Simulation summary

r2SCAN+rVV10 predicts that CaO (P6_3/mmc, no. 194) has an enthalpy of formation of -3.22 eV per atom. As measured, CaO (cubic, Fm-3m) has a formation enthalpy of -634.9 kJ/mol (298 K).

DFT-r2SCAN gives Tl3FeI2F4 (P4/mmm, no. 123) an enthalpy of formation of -1.73 eV per atom.

r2SCAN+rVV10 gives SrSnGeSe4 (Cc, no. 9) a V/N of 27.6 Å³/atom.

phonons alone in PBEsol, at 300 K gives Na3Ir4Ge4 (I-43m, no. 217) an electron λ_mfp(300 K) of 3.4 nm.

DFT-PBEsol gives Ba2Sr2Tl (I4/mmm, no. 139) a crystal density of 4.56 g/cc and a total density of states (TDOS) at EF of 0.86 per eV per atom.

DFT-r2SCAN predicts that Ba4Ge (Pm-3m) has a total magnetic moment per atom of 0.36 μ_B/atom.

DFT-r2SCAN predicts that Cs8Ta7SbF48 (R3) has a crystal density of 4.51 g/cc, a decomposition energy ΔEd (compound minus competing phases) of 11 meV atom⁻¹ and an E_coh of 5.09 eV per atom.

DFT-HSE06 gives PoO2 (P-3m1) a calculated smallest direct band-gap energy Eg,dir of 2.70 eV.